DFT results

Crystal	Space group	System	Method	Remark	Result
a-Ta₂O₅ (4.7 OH/nm²)	-	reaction [C4H9O3P]H* + HfCl4 → [C4H9O3P]HfCl3* + HCl at a full inhibitor layer of butylphosphonic acid (bound by BuPO3H2 + OH* → PC4H10O3* + H2O; 4.7 per nm²), less one molecule per cell,, 1.27 nm² cell, gas at 10 Pa	transition-state theory on ωB97M-V//r²SCAN+rVV10	not checked against measurements; a chelated product may be lower; from a constrained structure, not a true saddle; one patch of a glass that a learned potential made; the products lie above the transition state; the reference layer relaxed to a lower form; the slab has a lower form; with estimated vibrations	log10 of the net turnover frequency in s⁻¹ at 150 °C, neglecting competing reactions -0.1; log10 of the net turnover frequency in s⁻¹ at 250 °C, neglecting competing reactions 2.8; log10 of the net turnover frequency in s⁻¹ at 350 °C, neglecting competing reactions 4.0
diffusion of host Ti atoms along the [1-210](10-11) STGB of HCP titanium	-	-	DFT-r2SCAN	this method missed its lab check	vacancy migration barrier along [1-210] (Ti vacancy) 0.27 eV; Ti self-interstitial E_m ∥ [1-210] 0.25 eV; Ti self-interstitial E_m ∥ [10-1-2] 0.71 eV
reaction Ti(CH3CH(CH3)O)4* + H* → Ti(CH3CH(CH3)O)3* + CH3CH(CH3)OH* on Al-terminated Al3Ti(110)	-	-	r²SCAN+rVV10//rev-vdW-DF2	this method puts whole depositions too far uphill	reaction energy for separately adsorbed reactants and products 1.07 eV
Hf5Sn3	P63/mcm	r2SCAN structure	DFT-PBEsol	-	ballistic conductance per unit area across the (0001) plane 0.362 ×10¹⁵ S/m²; ballistic conductance per unit area across the (10-10) plane 0.229 ×10¹⁵ S/m²; ballistic conductance per unit area across the (11-20) plane 0.228 ×10¹⁵ S/m²; ballistic conductance per unit area across the (10-11) plane 0.325 ×10¹⁵ S/m²
InGaZnO₄	P2/m	nearest-neighbor Li_Zn–V_In pair, with its cations ordered, on the In site with 6 O neighbours at a mean 2.19 Å, net spin 2 μB at charge -2 and 1 μB at charge -3	DFT-r2SCAN	one charge is never the lowest (negative U); the pair isn't bound at some charges; this method missed its lab check	(-2/-3) charge transition level above the VBM 0.63 eV; (-2/-3) charge transition level below the CBM 1.16 eV
Cu	Fm-3m	B-B pair (interstitial B), 108-site supercell	RPBE on rescaled r²SCAN geometries	not checked against measurements; the lone B has another site of nearly the same energy; the interaction reaches far, so further shells and periodic images may matter	binding energy (most stable structure identified, positive for attraction and negative for repulsion) 0.375 eV
a (111) superlattice of rock-salt SrO and BaO	-	1 and 1 cation planes in turn, stress-free, space group R-3m	HSE06 on r²SCAN+rVV10 geometries	not checked against measurements	calculated band gap 4.00 eV
gas-phase reaction Ca(iPr-amd)2 → Ca(iPr-amd) + iPr-amd	-	iPr-amd: N,N'-diisopropylacetamidinato	a collision-limit estimate on ωB97M-V//PBE0-D3(BJ)	not checked against measurements	common logarithm of an upper bound on the high-pressure-limit rate constant in s⁻¹ at 200 °C -27.8; common logarithm of an upper bound on the high-pressure-limit rate constant in s⁻¹ at 300 °C -19.3; common logarithm of an upper bound on the high-pressure-limit rate constant in s⁻¹ at 400 °C -13.4